First-principles data

1. Sr4Se3S (Pm-3m): DFT-PBEsol hole mass (harmonic mean over directions) 0.414 m_e, shear modulus (Hill average) 30.39 GPa, Young's modulus (Hill average) 75.04 GPa, highest zone-centre vibration of the computed cell 165.3 cm⁻¹, energy of mixing from SrS and SrSe in the Fm-3m structure 10.31 meV/atom, Poisson's ratio (Hill average) 0.234
2. Pt2B (Pnnm): r²SCAN-L volume 13 Å³/atom
3. Pd (Fm-3m), +1.6% uniaxial strain along [111], other dimensions held: rSCAN resistivity times mean free path, ρλ (in the basal plane) 4.244 10⁻¹⁶ Ω m², resistivity times mean free path, ρλ (along c) 4.921 10⁻¹⁶ Ω m², energy relative to the unstrained cell 3.059 meV/atom, uniaxial stress, positive in tension 4.070 GPa
4. Mg2GeS4 (I-42m): DFT-PBEsol formation energy -1.0 eV/atom
5. Ca2ZnHgAs2 (Cm): DFT-HSE06 computed band gap 1.0 eV
6. scheelite-type yttrium arsenate: DFT (LDA) lowest optical phonon at the zone centre (negative if imaginary) 154.3 cm⁻¹, mean electronic relative permittivity 4.034, long-wavelength refractive index (mean over directions) 2.009, birefringence (extraordinary less ordinary index) -0.040
7. Cd2Mg3S2Te3 (R3m), -1% biaxial strain in the (0001) plane: rSCAN computed smallest direct gap 0.991 eV
8. In2AlGaO6 (Cm): AK13 (remark: doubtful) hole mass (harmonic mean over directions) 1.921 m_e
9. ScHfN (P-6m2): DFT-r2SCAN resistivity at 300 K 35 μΩ cm
10. InCu (P63/mmc): DFT-HSE06 lowest optical phonon at the zone centre (negative if imaginary) 91.83 cm⁻¹
11. Ta3C2 (P4/mbm): DFT-HSE06 density of states within about 0.4 eV of the Fermi level 0.322 states/eV per atom, highest zone-centre vibration of the computed cell 579.2 cm⁻¹
12. Ti2NiAg (Fm-3m): DFT-r2SCAN density 7.124 g/cm³, mean distance to the nearest neighbour 2.708 Å, lattice constant a 6.253 Å, mean distance from the Ti site to its 8 nearest neighbours 2.708 Å
13. InAlSb2 (P-4m2), at 2 GPa: DFT-PBEsol volume 30 Å³/atom
14. Ga4AlPAs4 (R3m), -1.5% biaxial strain in the (0001) plane: DFT-PBEsol energy relative to the unstrained cell 5.336 meV/atom, mean in-plane stress, positive in tension -2.632 GPa
15. Y2ZnSnN4 (Pm): MACE-MPA-0+D3(BJ) (machine-learned potential) shear modulus (Hill average) 26.62 GPa, Young's modulus (Hill average) 72.24 GPa, Poisson's ratio (Hill average) 0.357, longitudinal speed of sound in a polycrystal 4.664 km/s, transverse speed of sound in a polycrystal 2.199 km/s, elastic Debye temperature 293.9 K
16. Sc4TiVNi6 (C2/m): PET-OMat-S (machine-learned potential) lowest optical phonon at the zone centre (negative if imaginary) 32.63 cm⁻¹